{"compound": "InGaZnO₄ in a low-density amorphous state at 5.53 g/cm³", "system": "Ga atom (bonded to 4 O; 3.17 Å from the defect) at an O vacancy holding two H (charge 0; as two H on metals; the missing O was bonded to 2 In and 1 Zn; nearest metals In at 2.0 Å, Zn at 2.1 Å, In at 2.1 Å, Zn at 3.6 Å and Zn at 3.6 Å)", "method": "HSE06 on r2SCAN geometries", "remark": "such values missed their lab check; a learned potential made the glass", "quadrupole coupling C_Q of ⁷¹Ga [MHz]": 20.0}